Computed values

1. monoclinic HfO2 [P21/c], Mn on Hf's site, charge +2, spin 5/2, about C1 symmetry, nucleus: Hf with 7 O at 2.02 to 2.29 Å, 3.89 Å from the atom with the most spin: DD-PBE0 on HSE06 geometries (remark: hardly checked against measurements for such a metal; the isotropic part lacks core polarization) isotropic hyperfine coupling constant of ¹⁷⁷Hf -5.24 MHz, axial hyperfine constant b of hafnium-177 with A∥ = a + 2b 0.17 MHz
2. HfZrO₄ (hafnium zirconate) [Pc], Ge_Hf, polar orthorhombic phase, Hf and Zr in alternate (001) planes, charge +1, spin 1/2, about C1 symmetry, nucleus: Hf with 7 O at 2.01 to 2.60 Å, 2.6 Å from the atom with the most spin: r2SCAN on HSE06 geometries (remark: the isotropic part lacks core polarization) isotropic hyperfine coupling constant of ¹⁷⁷Hf -7.31 MHz, axial hyperfine constant b of hafnium-177 with A∥ = a + 2b 0.28 MHz
3. HfSiO4 [I41/amd], vacancy of Si, charge +1, spin 3/2, about Cs symmetry, nucleus: Hf with 8 O at 2.11 to 2.22 Å, 4.63 Å from the atom with the most spin: r2SCAN on HSE06 geometries (remark: this charge is never the stable one; a lower, rearranged state exists; the state is in doubt; the ground state is unsure; the isotropic part lacks core polarization) isotropic hyperfine coupling constant of ¹⁷⁷Hf -4.91 MHz, axial hyperfine constant b of hafnium-177 with A∥ = a + 2b -0.25 MHz